Relaxed structures from a DFT study of Sc on Mg's site next to a vacancy of Mg in MgO (Fm-3m)

They can include metastable forms, forms that only their symmetry keeps from distorting, and reference structures, such as a clean host or a free molecule. Many lattices were held, and may come from another functional. Learned potentials proposed many of the starting structures, and made any amorphous part.

A supercell with the defect (78 Mg, 80 O and 1 Sc atoms, charge +1, net moment 2 μB), relaxed in HSE06:
159
Lattice="4.2038 8.4076 -8.4076 8.4076 8.4076 4.2038 8.4076 -8.4076 4.2038" pbc="T T T"
O 8.409 4.201 -6.303
Mg 4.196 6.289 -6.309
O 6.308 6.275 -6.307
Mg 6.307 8.277 -6.312
O 8.38 8.424 -6.304
O 8.405 2.103 -4.201
Mg 10.502 2.101 -4.202
O 12.62 2.103 -4.194
Mg 4.208 4.198 -4.21
O 6.306 4.202 -4.203
Mg 8.402 4.199 -4.202
O 10.502 4.204 -4.205
Mg 12.621 4.167 -4.158
O 4.205 6.309 -4.211
Mg 6.308 6.285 -4.196
O 8.4 6.309 -4.206
Mg 10.498 6.3 -4.193
O 12.617 6.297 -4.193
O 6.305 8.416 -4.228
Mg 8.413 8.41 -4.206
O 10.507 8.406 -4.206
Mg 12.594 8.428 -4.196
O 8.394 10.515 -4.211
Mg 10.517 10.511 -4.202
O 10.528 12.612 -4.193
Mg 6.302 0.004 -2.103
O 8.4 -0.008 -2.102
Mg 10.503 0.003 -2.105
O 12.64 0.018 -2.1
O 2.102 2.091 -2.121
Mg 4.207 2.104 -2.108
O 6.302 2.101 -2.095
Mg 8.399 2.097 -2.101
O 10.49 2.09 -2.099
Mg 12.571 2.147 -2.099
O 14.713 2.1 -2.094
O 4.211 4.206 -2.113
Mg 6.301 4.199 -2.095
O 8.398 4.205 -2.101
Mg 10.469 4.205 -2.102
O 12.505 4.193 -2.089
O 6.302 6.311 -2.101
Mg 8.402 6.309 -2.099
O 10.499 6.312 -2.102
Mg 12.618 6.265 -2.064
Mg 16.808 6.265 -2.063
O 14.713 6.438 -2.096
Mg 6.307 8.402 -2.095
O 8.397 8.414 -2.108
Mg 10.51 8.404 -2.102
O 12.602 8.417 -2.105
Mg 14.713 8.459 -2.081
Mg 8.412 10.512 -2.106
O 10.502 10.513 -2.107
Mg 12.607 10.512 -2.101
O 14.715 10.516 -2.106
Mg 16.822 10.512 -2.094
Mg 10.511 12.61 -2.108
O 12.614 12.609 -2.102
Mg 14.714 12.601 -2.099
Mg 6.3 -2.089 0.013
O 8.404 -2.105 -0.005
Mg 10.508 -2.098 -0.015
O 2.104 0.019 0.027
Mg 4.201 0.009 0
O 6.301 -0.005 0.001
Mg 8.405 -0.001 -0.004
O 10.513 -0.001 -0.003
Mg 12.608 0.003 -0.006
Mg 2.103 2.143 -0.039
O 4.196 2.102 0.008
Mg 6.312 2.101 0
O 8.406 2.096 0.002
Mg 10.499 2.102 -0.002
O 12.624 2.107 -0.006
Mg 14.713 2.071 0.029
Mg 4.196 4.167 0.044
O 6.31 4.204 -0.001
Mg 8.405 4.203 0.001
O 10.492 4.204 0.011
Mg 12.571 4.203 -0.046
O 14.713 4.194 -0.001
Mg 16.854 4.203 -0.046
Mg 6.316 6.299 0.01
O 8.405 6.31 0.002
Mg 10.501 6.309 -0.001
O 12.618 6.299 -0.001
Mg 14.712 6.347 -0.041
O 16.807 6.299 0
Mg 18.927 6.31 -0.001
Mg 8.408 8.409 0.001
O 10.507 8.405 -0.004
Mg 12.606 8.414 -0.004
O 14.711 8.425 0.013
Mg 16.817 8.413 -0.001
O 18.922 8.407 0.007
Mg 10.508 10.502 -0.01
O 12.609 10.512 -0.004
Mg 14.712 10.516 0.009
Mg 6.311 -4.207 2.118
O 8.402 -4.201 2.097
Mg 10.512 -4.224 2.053
Mg 4.214 -2.119 2.105
O 6.303 -2.095 2.11
Mg 8.39 -2.108 2.084
O 10.512 -2.092 2.104
Mg 12.629 -2.11 2.08
Mg 6.308 0.004 2.104
O 8.412 -0.01 2.107
Mg 10.512 0.012 2.088
O 12.619 0 2.101
Mg 4.244 2.146 2.104
O 6.324 2.089 2.105
Mg 8.412 2.098 2.101
O 10.516 2.101 2.099
Mg 12.608 2.107 2.097
O 14.712 2.127 2.093
O 4.308 4.193 2.115
Mg 6.345 4.205 2.103
O 8.416 4.205 2.106
Mg 10.507 4.205 2.095
O 12.638 4.203 2.083
O 16.785 4.204 2.082
O 6.314 6.312 2.106
Mg 8.412 6.313 2.105
O 10.515 6.309 2.104
Mg 12.613 6.307 2.092
O 14.71 6.28 2.084
Mg 16.81 6.305 2.09
O 18.918 6.308 2.098
O 8.412 8.412 2.106
Mg 10.511 8.411 2.097
O 12.61 8.406 2.104
Mg 14.711 4.211 2.231
O 10.511 -4.209 4.074
Mg 8.411 -8.398 4.207
O 12.608 -2.11 4.214
O 10.514 -0.005 4.192
Mg 12.631 0.022 4.213
O 14.712 0.001 4.201
O 8.415 2.1 4.203
Mg 10.511 2.111 4.199
O 12.616 2.106 4.2
Mg 14.717 2.095 4.225
O 16.81 2.106 4.198
Mg 8.414 4.203 4.205
O 10.518 4.202 4.196
Mg 12.603 4.203 4.221
O 14.71 4.207 4.233
Mg 16.82 4.203 4.215
O 18.912 4.208 4.19
O 8.418 6.311 4.209
Mg 10.512 6.292 4.191
O 12.612 6.305 4.206
Sc 10.511 -2.179 4.282
O 12.622 0.009 6.306
Mg 14.713 -0.004 6.314
O 14.718 2.1 6.312
Mg 16.813 2.103 6.305
